We ran DFT-PBE on titanium orthosilicate (TiSiO4) (Cmmm) and found that its CBM effective mass is 0.84 m_0.